Crystal, System, Functional, Remark, Result
SiH3SiH2* dissociation into SiH3* and SiH2* on Ru(0001), -, r2SCAN+rVV10//rev-vdW-DF2, not checked against measurements; an adsorbate has partly split, ΔEr (each adsorbed species calculated separately) -0.16 eV
the reaction CHC* + O* → C2* + OH* on Ir(111), -, r2SCAN+rVV10//rev-vdW-DF2, not checked against measurements, ΔEr (each adsorbed species calculated separately) 0.94 eV
reaction Co(tmeda)* → Co* + tmeda* on Al/Co-terminated CoAl(110), tmeda: tetramethylethylenediamine, r2SCAN+rVV10//rev-vdW-DF2, this method puts whole depositions too far uphill; the energy of spin polarization is rev-vdW-DF2's; the program warned about an electronic state; the slab's lower magnetic state isn't used, ΔEr (each adsorbed species calculated separately) 1.23 eV
the reaction Mo((CH3)3CN)2* → Mo(CH3C(CH2)(CH3)N)((CH3)3CN)* + H* on Si-terminated hexagonal MoSi2(10-11), -, rev-vdW-DF2, this method puts whole depositions too far uphill, ΔEr (each adsorbed species calculated separately) -0.34 eV
dissociation of adsorbed SiBr2N(CH3)2 into SiBrN(CH3)2* and Br* on Si-terminated NbSi2(10-12), -, rev-vdW-DF2, not checked against measurements, ΔEr (each adsorbed species calculated separately) -0.55 eV
amorphous SiO2 surface with an OH density of 4.1 nm⁻², "reaction O-[C5H13O2Si]* + HfCl4 → O-HfCl3* + [C5H13O2Si]Cl at a full inhibitor layer of trimethoxy(propyl)silane (bound by Si(nPr)(OMe)3 + H* → SiC5H13O2* + CH4O; 2.8 per nm²), less one molecule per cell,, 1.45 nm² cell", HSE06-D3(BJ)//r2SCAN+rVV10, not checked against measurements; one patch of a glass that a learned potential made; the slab has a lower form, "ΔE, separated reactants → adsorbed products -0.52 eV"
W(110) with its terrace covered by 0.9 O per nm², "etch step *WO + *O → WO2(g) (the W is an adatom, and takes O from the terrace), 1.13 nm² cell", RPBE//r2SCAN+rVV10, not checked against measurements, ΔEr for forming the separated products 4.69 eV; reaction energy with the products still adsorbed 0.01 eV; desorption energy of the volatile product 4.68 eV; reaction energy to the most stable adsorbed product state found -0.60 eV; energy to desorb the gaseous product from its lowest-energy adsorbed form found 5.29 eV
reaction SiClCH2CHCH2* → CH2CHCH2* + SiCl* on Ni-terminated δ-Ni2Si(100) (axes b < a < c), -, rev-vdW-DF2, not checked against measurements, ΔEr (each adsorbed species calculated separately) 0.14 eV